{"compound": "PbGe2SeTe2", "space_group": "P3m1", "system": "neutral Se-on-Te antisite (6-fold site), 24-atom cell", "method": "rev-vdW-DF2", "calculated largest energy gap near the Fermi level [eV]": 0.694, "calculated gap between the highest occupied and lowest unoccupied levels [eV]": 0.694}
{"compound": "LiSbTe2", "space_group": "R-3m", "system": "neutral antisite lithium on the antimony sublattice, -1% biaxial strain in the (0001) plane of the ordered structure, 28-atom supercell, referenced to the pure elements", "method": "revPBE+D3(BJ)", "remark": "doubtful: it includes the strain energy of another functional's geometry", "energy of formation [eV]": -0.5}
{"compound": "In2SeS", "space_group": "R3m", "method": "PBE+D3(BJ)", "V/N [Å³/atom]": 28}
{"compound": "MgSnO3", "system": "(0001) film, about 10 Å thick, with Cd for the outermost Mg", "method": "revPBE+D3", "E_vac − E_CBM [eV]": 3.5}
{"compound": "Co3Pd4", "space_group": "C2/m", "system": "(100) surface, 10.5-Å-thick slab", "method": "DFT (PBEsol)", "WF [eV]": 4.7}
{"compound": "Cl2NbS2", "space_group": "C2/m", "system": "freestanding sheet, 2-layer slab", "method": "PBE+D3(BJ)", "mean nearest-neighbor separation [Å]": 2.328, "thickness excluding van der Waals radii [Å]": 10.28, "average interlayer distance d [Å]": 6.218}
{"compound": "N2ScY", "space_group": "C2/m", "system": "substitutional titanium on the yttrium site, 12.5% Ti-doped", "method": "DFT (r2SCAN)", "calculated largest energy gap near the Fermi level [eV]": 0.511, "calculated gap between the highest occupied and lowest unoccupied levels [eV]": 0.000}
{"compound": "SnSSe", "space_group": "Cm", "method": "PBE+D3", "calculated minimum direct energy gap [eV]": 0.837}
{"compound": "MnP2Ru", "space_group": "Pmc2_1", "method": "DFT (PBE)", "V/N [Å³/atom]": 12}
{"compound": "Hf2S6Zr", "space_group": "C2/m", "system": "freestanding sheet, 2-layer slab", "method": "DFT (LDA)", "ionization potential (IP) [eV]": 6.5}
{"compound": "inverse Heusler Mn2RuSi", "method": "DFT (PBEsol)", "remark": "doubtful", "calculated E_gap [eV]": 0.0}
{"compound": "BiS2Se2Ta", "space_group": "Cm", "system": "freestanding sheet, 1-layer", "method": "PBE+D3(BJ)", "WF [eV]": 5.6}
{"compound": "Ti2InC", "space_group": "P63/mmc", "system": "Cd substituting for In, 1 in 8", "method": "r2SCAN+SOC", "remark": "doubtful: it includes the strain energy of another functional's geometry", "energy of substitution [eV]": 0.6}
{"compound": "S4SeSn4Te3", "space_group": "Cm", "system": "neutral antisite selenium on the tin sublattice (next to 4 S, 1 Se and 1 Te), 24-atom host supercell", "method": "DFT (PBEsol)", "density of states within about 0.4 eV of the Fermi energy [states/eV per atom]": 0.219}
{"compound": "In", "space_group": "I4/mmm", "system": "(001) surface, 6.9-Å-thick slab", "method": "DFT (PBE)", "remark": "doubtful", "density of states within about 0.2 eV of the Fermi energy [states/eV per atom]": 0.551}
{"compound": "MoRh3Zr2", "space_group": "R-3m", "system": "neutral zirconium vacancy, 24-atom supercell, referenced to the pure elements", "method": "DFT (LDA)", "remark": "doubtful: it includes the strain energy of another functional's geometry", "energy of formation [eV]": 3.8}